Within r2SCAN+rVV10, C12H26O2 (space group P21/c, monoclinic) is found to have an energy above hull of 64 meV/atom, a cohesive energy of 4.25 eV/atom and a density of 1.19 g/cm³.